DFT results

Task: estimate the r2SCAN+rVV10 result for VSb3Se8 (R-3m) (T/K = 300).
Answer: median phonon mean free path for heat conduction 60 nm, median phonon group velocity (heat-carrying modes) 2.3 km s⁻¹ and median phonon scattering time for heat-carrying modes 23 ps

Q: What does r2SCAN+rVV10 give for KTbGeS4 (P2_1) (T/K = 600)?
A: The median phonon mean free path for heat conduction is 8.8 nm, the median phonon group velocity (heat-carrying modes) is 2.1 km s⁻¹ and the median phonon scattering time for heat-carrying modes is 3.9 ps.

Task: estimate the r2SCAN+rVV10 result for HgZnSeS (R3m) (at 300 K).
Answer: median phonon mean free path for heat conduction 11 nm, median phonon group velocity (heat-carrying modes) 1.7 km s⁻¹ and median phonon scattering time for heat-carrying modes 5.2 ps

Task: estimate the r2SCAN meta-GGA result for the lithium platinum oxide Li2PtO3 (C2/m) (T/K = 300).
Answer: median phonon mean free path for heat conduction 20 nm, median phonon group velocity (heat-carrying modes) 2.9 km s⁻¹ and median phonon scattering time for heat-carrying modes 6.0 ps

Q: What does r2SCAN meta-GGA give for the lithium palladium aluminum fluoride LiPdAlF6 (P-31c) (T/K = 600)?
A: The median phonon mean free path for heat conduction is 13 nm, the median phonon group velocity (heat-carrying modes) is 3.2 km s⁻¹ and the median phonon scattering time for heat-carrying modes is 3.4 ps.

Task: estimate the r2SCAN meta-GGA result for layered perovskite BaLa2In2O7 (T/K = 300).
Answer: median phonon mean free path for heat conduction 27 nm, median phonon group velocity (heat-carrying modes) 2.4 km s⁻¹ and median phonon scattering time for heat-carrying modes 11 ps

Q: What does r2SCAN meta-GGA give for the zinc sulfide ZnS (P3m1) (T/K = 600)?
A: The median phonon mean free path for heat conduction is 110 nm, the median phonon group velocity (heat-carrying modes) is 2.5 km s⁻¹ and the median phonon scattering time for heat-carrying modes is 37 ps.

Task: estimate the r2SCAN meta-GGA result for Sr3Al3Ge2SbO14 (P321) (at 300 K).
Answer: median phonon mean free path for heat conduction 11 nm, median phonon group velocity (heat-carrying modes) 2.7 km s⁻¹ and median phonon scattering time for heat-carrying modes 4.0 ps

Q: What does r2SCAN meta-GGA give for BiSiF7 (P2_1) (T/K = 300)?
A: The median phonon mean free path for heat conduction is 5.4 nm, the median phonon group velocity (heat-carrying modes) is 2.1 km s⁻¹ and the median phonon scattering time for heat-carrying modes is 2.7 ps.

Task: estimate the r2SCAN meta-GGA result for CuMo2SbO8 (C2/c) (T/K = 300).
Answer: median phonon mean free path for heat conduction 5.4 nm, median phonon group velocity (heat-carrying modes) 2.3 km s⁻¹ and median phonon scattering time for heat-carrying modes 2.6 ps

Q: What does r2SCAN+rVV10 give for ZnInGaSe4 (I-4) (at 600 K)?
A: The median phonon mean free path for heat conduction is 38 nm, the median phonon group velocity (heat-carrying modes) is 1.9 km s⁻¹ and the median phonon scattering time for heat-carrying modes is 18 ps.

Task: estimate the r2SCAN meta-GGA result for the magnesium manganese chromium sulfide Mg2MnCr3S8 (R-3m) (T/K = 300).
Answer: median phonon mean free path for heat conduction 100 nm, median phonon group velocity (heat-carrying modes) 3.5 km s⁻¹ and median phonon scattering time for heat-carrying modes 24 ps

Task: estimate the r2SCAN meta-GGA result for Cu2CdGeTe2S2 (C2) (at 300 K).
Answer: median phonon mean free path for heat conduction 120 nm, median phonon group velocity (heat-carrying modes) 2.1 km s⁻¹ and median phonon scattering time for heat-carrying modes 48 ps

Q: What does r2SCAN meta-GGA give for β-YbBO3 (T/K = 300)?
A: The median phonon mean free path for heat conduction is 24 nm, the median phonon group velocity (heat-carrying modes) is 2.7 km s⁻¹ and the median phonon scattering time for heat-carrying modes is 8.0 ps.

Q: What does r2SCAN+rVV10 give for SmSI (R-3m) (T/K = 600)?
A: The median phonon mean free path for heat conduction is 9.5 nm, the median phonon group velocity (heat-carrying modes) is 1.5 km s⁻¹ and the median phonon scattering time for heat-carrying modes is 5.7 ps.

Task: estimate the r2SCAN meta-GGA result for the silver cadmium aluminum oxide AgCd2AlO4 (I-42m) (T/K = 300).
Answer: median phonon mean free path for heat conduction 3.2 nm, median phonon group velocity (heat-carrying modes) 1.7 km s⁻¹ and median phonon scattering time for heat-carrying modes 1.8 ps